Computed values

According to r2SCAN molecular dynamics, a recoiling N atom in Si2N2O (sinoite structure, axes c < b < a, bonded to 3 Si, 200-atom cell at 0 K, kicked along [-0.36 -1 0.1], 69° from pointing at a bonded neighbour, on a line that passes 0.2 Å from the O atom 4.1 Å ahead, one trajectory after a recoil of 17.2 eV) has a number of vacant N sites left of 1, a number of vacant O sites left of 0.00, a number of vacant Si sites left of 0.00, a number of atoms left out of place (interstitial, shifted or on another element's site) of 2, a number of atoms that took a like atom's site of 0.00 and a final distance of the struck atom from its site of 4.0 Å.
According to r2SCAN ΔSCF on r2SCAN+rVV10 geometries, a surface Al atom (bonded to 3 N and F; 1.8 Å below the adsorbate-free surface's top heavy atom) beside intact adsorbed HF on F-covered AlN(0001) (3 F per 4 topmost Al) (coverage 1.00 per nm²) (remark: its lab check passed, but had no case like this; the slab has an unscreened polarization field; partly dissociated, with a bond stretched by over 18%; a bond of the surface opens) has a final-state (screening) part of the Al 2p3/2 shift (relative to the substrate's own line) of 0.30 eV.
At the DFT (r2SCAN) level, interstitial H at the Σ5 (210)[001] symmetric tilt grain boundary in fcc Cu (one H atom per 0.14 nm² of boundary, pulled along its normal at 0 K with the lateral lattice held, 30-site bicrystal 3.6 Å across at its narrowest with boundaries 12 Å apart) (remark: not checked against measurements; usually a few % past an instability) shows an ideal tensile strength (the highest normal stress) of 14.0 GPa.
According to DD-r2SCAN, La on Ca's site next to a vacancy of F in CaF2 [Fm-3m] (in its lowest form at each charge) (remark: the supercell may bias an open shell's anisotropy; not checked against measurements) has a lowest principal value of the elastic dipole (positive if it expands the crystal) (charge -1, Fermi level at the valence band top) of 10.8 eV, a middle principal value of the elastic dipole (positive if it expands the crystal) (charge -1, Fermi level at the valence band top) of 10.8 eV and a highest principal value of the elastic dipole (positive if it expands the crystal) (charge -1, Fermi level at the valence band top) of 11.8 eV.
At the r2SCAN+rVV10 level, the reaction Te-O + NH3 → Te-NH2 + H-O of one molecule with one Te-O bond in non-crystalline TeO₂ (at one 2.03 Å bond picked as typical, with the attacked Te bonded to 4 O, and the leaving O to 2 Te at an angle of 123° to the bond, at the transition state) (remark: a learned potential made the glass; the attacked bond doesn't fully break) shows a Bader charge of the attacked Te of 2.36 e, a Bader charge of the leaving O of -1.18 e, a Bader charge of the molecule's N of -1.31 e and a Bader charge of the transferred H of 0.59 e.
According to rev-vdW-DF2, RuHF₄* + H* → RuF₄* + H₂* on Ru(0001) (remark: this method missed its lab check; the saddle has no imaginary mode on a rigid slab) has an activation barrier from the separately adsorbed reactants of 1.00 eV.
According to LAK ΔSCF on r2SCAN geometries, a Zn atom (neighbours O at 1.85, 1.96 and 2.04 Å; H at 1.65 Å; nearest metal Zn at 2.68 Å; 1.65 Å from the defect) at an O vacancy holding one H (charge +1; as H on metal; the missing O was bonded to 1 In, 1 Ga and 2 Zn; nearest metals Zn at 1.9 Å, Zn at 2.0 Å, Ga at 2.1 Å, In at 2.4 Å and In at 3.3 Å) in a-In–Ga–Zn–O with cation ratio In:Ga:Zn = 2:3:1 (remark: not checked against measurements; a learned potential made the glass; without the cell's charged background, about 0.2 eV higher per unit of positive charge) has a core-level Zn 2p binding-energy shift (relative to its element's mean in the defect-free film) of 0.13 eV.
At the r2SCAN ΔSCF on r2SCAN+rVV10 geometries level, an N atom (in C4H12HfN2; bonded to 2 C and Hf, and to Hf of the surface) of the adsorbed product of the step O-H* + O-Hf(NMe2)3* → (O)2Hf(NMe2)2* + HNMe2 (earlier: Hf(NMe2)4 binds at O-H and loses NMe2 as HNMe2) on HfO₂ (amorphous, 6.7 surface OH per nm²) (coverage 0.84 per nm²) (remark: not checked against measurements; one small patch, and a learned potential made the glass; the product may have lower forms) shows a core-level N 1s binding-energy shift (relative to N bonded to 2 C and Hf in gaseous Hf(NMe2)4) of -0.73 eV, an initial-state part of the N 1s shift (relative to N bonded to 2 C and Hf in gaseous Hf(NMe2)4) of 0.22 eV and a final-state (screening) part of the N 1s shift (relative to N bonded to 2 C and Hf in gaseous Hf(NMe2)4) of -0.95 eV.
At the DFT (r2SCAN) level, an O atom (of a hydroxyl; neighbours Zn at 1.97 Å (which has 5 O), Zn at 2.05 Å (5 O), Zn at 2.09 Å (5 O); H at 0.969 Å; 0.97 Å from the defect) at interstitial H (charge +1; as a hydroxyl; nearest metals Zn at 2.4 Å, Zn at 2.5 Å, Zn at 2.5 Å, Zn at 2.6 Å and Zn at 2.6 Å) in amorphous In-Zn mixed oxide with a molar In-to-Zn ratio of 1:5 (remark: not checked against measurements; a learned potential made the glass; includes a lasting rearrangement of the glass; without the cell's charged background, about 0.2 eV higher per unit of positive charge; with the core hole its sign may differ) shows an initial-state O 1s binding-energy shift (relative to its element's mean in the defect-free film) of 0.49 eV and an initial-state O 1s binding-energy shift (relative to the same atom without the defect) of 1.02 eV.
According to DFT (r2SCAN), a Zn atom (bonded to 4 O; 2.78 Å from the defect) at an O vacancy (charge +2; the missing O was bonded to 1 In and 3 Zn; nearest metals Zn at 2.1 Å, Zn at 2.1 Å, In at 2.5 Å, Zn at 2.8 Å and In at 3.3 Å) in amorphous In-Zn oxide (In:Zn = 1:3) (remark: such values missed their lab check; a learned potential made the glass) has a quadrupole coupling C_Q of ⁶⁷Zn of 33.3 MHz and a field-gradient asymmetry η of 0.73.
At the PBEsol ΔSCF on r2SCAN geometries level, a Zr atom (bonded to 7 O at 2.05 to 2.34 Å; 3.5 Å from the defect's centre; 3.2 Å into the monoclinic ZrO2(010) from the electrode's outer plane) at Y on Zr's site (2.9 Å into the monoclinic ZrO2(010) from the electrode's outer plane) in a stack of monoclinic ZrO2(010) between TiN(001) electrodes with 5.5 more O per nm² (remark: atoms' shifts narrowly missed their lab check; one small model of the interface; without the defect, a final state screened by an electron from the metal, up to 1 eV under the poorly screened one; a final state screened by an electron from the metal, up to 1 eV under the poorly screened one) shows a core-level Zr 3d binding-energy shift (relative to the same atom without the defect) of -0.04 eV, an initial-state part of the Zr 3d shift (relative to the same atom without the defect) of -0.17 eV and a final-state (screening) part of the Zr 3d shift (relative to the same atom without the defect) of 0.13 eV.
According to DFT (r2SCAN), bismuth-doped P6₃mc ZnO with 1.39% substitution on the zinc sublattice (5.9×10²⁰ dopant atoms/cm³) (periodic array of neutral dopants, at the undoped r2SCAN lattice, no spin-orbit coupling) (remark: not checked against measurements) has a Fermi level above the conduction band edge (undoped host with as many electrons in jellium) of 0.872 eV.
At the DFT (PBEsol) level, C diffusion along the Σ17 (530)[001] symmetric tilt grain boundary in bcc Mo (remark: the same calculation in r2SCAN missed its lab check) shows an activation energy including any defect formation (along [001]) of 1.97 eV, an activation energy including any defect formation (along [3-50]) of 1.97 eV, an activation energy in the easiest direction minus the bulk's of 0.64 eV and an activation energy in the easiest direction minus the bulk's, plus the segregation energy of -1.59 eV.
At the B2GP-PLYP-D3(BJ)//ωB97X-D3(BJ) level, gaseous Pd(NH2)(hfac) (name: amido(hexafluoroacetylacetonato)palladium) (remark: not checked against measurements; spin-contaminated) shows a vertical ionization energy of 9.43 eV.
At the BEEF-vdW on rev-vdW-DF2 geometries level, an ordered monolayer of the amine C6H7N (R-NH2 → RNH2*, R = phenyl) on (111) face of bare palladium (5.09 molecules per nm², 2 per cell) (remark: not checked against measurements; r2SCAN+rVV10's magnetism here may be an artefact) shows a work function of the uncoated surface of 5.48 eV.
According to ωB97M-V/SMD//B3LYP-D4, Si–C bond breaking by OH⁻ ions in aqueous solution for SiF₃–CH₂OH, a cluster model of an unexposed or plasma-treated low-k dielectric film (3 further explicit waters, etchant at 1 mol/L, associative path) (remark: this method missed its lab check) has a Gibbs energy barrier at 25 °C (largest rise from the reactants or any minimum reached first) of 138.8 kJ/mol, a log10 of the Eyring rate per bond in s⁻¹ (25 °C, 1 mol/L of etchant) of -11.5 and a log10 of the second-order Eyring rate constant per bond in L mol⁻¹ s⁻¹ (25 °C, dilute limit) of 1.7.
According to transition-state theory on RPBE with r2SCAN+rVV10's prefactor, an isolated Sn adatom on O-terminated TiN(111) (a full O monolayer in place of the next N layer) (remark: the same calculation in r2SCAN+rVV10 missed its lab check on barriers; an idealized termination) has a rate per path of hopping in the easiest direction (25 °C) of 8.7e+07 s⁻¹, a rate per path of hopping in the easiest direction (100 °C) of 6.9e+08 s⁻¹, a rate per path of hopping in the easiest direction (250 °C) of 7.3e+09 s⁻¹ and a rate per path of hopping in the easiest direction (400 °C) of 2.7e+10 s⁻¹.
According to optB88-vdW//rev-vdW-DF2, the reaction CO* → C* + O* on Al/Co-terminated CoAl(110) precovered with 6.6 O per nm² (0.91 nm² cell) (remark: not checked against measurements; the program warned about an electronic state) has a reaction energy (each species adsorbed separately) of -0.04 eV.
According to BEEF-vdW on rev-vdW-DF2 geometries, an ordered monolayer of the alkyne C14H26 (R-C≡CH → RCC* + ½ H2, R = dodecyl) on (111) face of bare rhodium (4.6 molecules per nm², 2 per cell) (remark: not checked against measurements) has a reaction energy per molecule (from the uncoated surface and the gas, negative if favourable) of -2.22 eV and a work function of the uncoated surface of 5.36 eV.
At the r2SCAN+rVV10//rev-vdW-DF2 level, I abstraction by adsorbed Al(N(CH₃)₂)3 from CuI* to form Al(N(CH₃)₂)3I* and Cu* over θ phase CuAl₂(101) terminated by Al and Cu (remark: the same calculation in rev-vdW-DF2 missed its lab check; the path may rise further; only an estimate, as no saddle converged) shows an activation barrier from the separately adsorbed reactants of 1.43 eV.
According to PBEsol on r2SCAN geometries, vacancy-assisted Sc migration in RuTi [Pm-3m] (starting from Sc on Ru's site and a vacancy of Ru, whose lowest pair has Sc moved to Ti's site, rich limits set by the pure elements or spontaneous vacancies, ignoring other compounds) (remark: the same calculation in r2SCAN missed its lab check; a structure wasn't relaxed in its final electronic state; may not be converged with the cell's size; an upper bound; diffusion in real samples may be far faster) has an activation energy of diffusion with equilibrium vacancies (Ru-rich) of 6.58 eV and an activation energy of diffusion with equilibrium vacancies (Ti-rich) of 5.07 eV.
At the r2SCAN on r2SCAN+rVV10 geometries level, one Ar atom in non-crystalline Hf₂Si₂O₅N₂ (at one cell's lowest site, centred 2.4 Å from the nearest atom of the undisturbed glass, closest contact Ar to O 2.75 Å) (remark: not checked against measurements; a learned potential made the glass; the energy may include a settling of the glass) shows a solution energy (from the free gas, negative if bound) of 0.62 eV.
According to BEEF-vdW on rev-vdW-DF2 geometries, an ordered monolayer of the amine C8H19N (R-NH2 → RNH2*, R = octyl) on unmodified RuAl (110) surface (remark: not checked against measurements; r2SCAN+rVV10's magnetism here may be an artefact; a small difference, which magnifies errors) has a reaction energy per added molecule (on going from 3.19 to 3.99 per nm², negative if favourable) of -0.7 eV and a reaction energy per added molecule (on going from 3.99 to 5.32 per nm², negative if favourable) of -1.0 eV.
At the HSE06 on r2SCAN geometries level, an O atom (bonded to 3 Zn; 3.59 Å from the defect) at interstitial H (charge -1; as a hydroxyl; nearest metals Zn at 2.5 Å, Zn at 2.5 Å, Zn at 3.3 Å, Zn at 3.4 Å and Zn at 3.6 Å) in amorphous Ga-Zn mixed oxide with a molar Ga-to-Zn ratio of 1:5 (remark: such values missed their lab check; a learned potential made the glass; it may ionize in a larger cell; metals trap two of the electrons, and in HSE06 such forms are almost never as stable as charge +1) shows a quadrupole coupling C_Q of ¹⁷O of 4.89 MHz.
According to r2SCAN+rVV10 with HSE06 band edges, a Pd-on-Cd substitution (Pd_{Cd}) in wurtzite CdS (remark: less sure for a partly filled d or f shell) has a transition level above valence band (+1/0) of 0.69 eV, a transition level below conduction band (+1/0) of 1.53 eV, a transition level above valence band (0/-1) of 1.60 eV and a transition level below conduction band (0/-1) of 0.62 eV.
At the TASK level, V_O + S near the interface of a-La₂O₃ on a-SiO₂ (0.5 Å into the amorphous La2O3 from interface 1) (remark: one site in one model; includes a wider rearrangement of the stack; its depth differs with its charge; the same calculation in HSE06 missed its lab check) shows a transition level above valence band of amorphous La2O3 (0/-2) of 3.64 eV.
At the RPBE//rev-vdW-DF2 level, the reaction Al(CH3CH(CH2)CH3)3* → Al(CH3CH(CH2)CH3)2* + CH3CH(CH2)CH3* on Al/Ni-terminated NiAl(110) precovered with 1.2 acac per nm² (1.64 nm² cell, acac: acetylacetonate) (remark: the saddle has no imaginary mode on a rigid slab; the clean surface's value is doubtful; the top lies below the separated reactants or products) shows an energy of the transition state less that on the clean surface, both relative to the gas of 0.38 eV.
At the binary-encounter-Bethe (BEB) theory on Hartree-Fock orbitals with an ωB97M-V threshold level, gaseous GaH(OH2) (name: aquahydridogallium) (remark: this method missed its lab check) shows a peak total electron-impact ionization cross section of 6.57 Å².
According to DFT (r2SCAN), Ti in an interstitial position (Tiᵢ) in Al₇BN₈ [Cm] (an ordered alloy) (remark: the spin is unsure; a lower state may be missing) has a unpaired electrons (charge +4) of 0.0, a unpaired electrons (charge 0) of 2, a unpaired electrons (charge -1) of 1, a unpaired electrons (charge -2) of 0.0, a local moment on the Ti atom (charge 0, in its PAW sphere) of 0.69 μB and a local moment on the Ti atom (charge -1, in its PAW sphere) of 0.25 μB.
At the r2SCAN+rVV10 level, the band of the O-H stretch of hydrogen-bonded OH bonded to Hf and Si (one mode per cell) at the reacting site before the step O-HfCl3* + glycol → O-HfCl2(OCH2CH2OH)* + HCl (earlier: HfCl4 binds at O-H and loses Cl as HCl) on α-cristobalite SiO2(101) with 4.9 single silanols per nm² (1.6 nm² cell) shows a mean length of the stretching bonds of 0.978 Å, a Cartesian force constant between the bond's two atoms (along the bond) of 42.9 eV/Å² and a hydrogen-bond length from H to O of 2.15 Å.
According to r2SCAN+rVV10, Sb₂Te₃ [R-3m] (tetradymite structure, in tension along [2-1-10], other stresses relaxed) (remark: past the first instability in r2SCAN+rVV10) has a true tensile stress (at 27.5% tensile strain) of 6.64 GPa.
According to hybrid DFT (HSE06), the Hf-Si pair (Hf_{Si}–Si_{N}) in beta-Si₃N₄ [P6₃/m] (charge 0, spin 1/2, on the N site with 3 Si at a mean 1.74 Å, about C1 symmetry, nucleus: Si with 3 N at 1.71 to 1.88 Å and 1 Si at 2.34 Å, 2.34 Å from the atom with the most spin) (remark: the isotropic part lacks core polarization) has a principal ²⁹Si hyperfine value (smallest in size) of 6.13 MHz, a principal ²⁹Si hyperfine value (middle in size) of 14.2 MHz and a principal ²⁹Si hyperfine value (largest in size) of -15.9 MHz.